Calculated properties

With PBEsol on HSE06 geometries, we obtain for N on O's site next to Si on Ge's site in rutile GeO2 [P42/mnm] (charge 0, spin 1/2, about C2v symmetry, nucleus: Ge with 6 O at 1.88 to 1.93 Å, 4.41 Å from the atom with the most spin) (remark: the isotropic part lacks core polarization) an a_iso(⁷³Ge) of 1.53 MHz and a b(⁷³Ge) (hyperfine tensor with A∥ = a + 2b) of 0.03 MHz.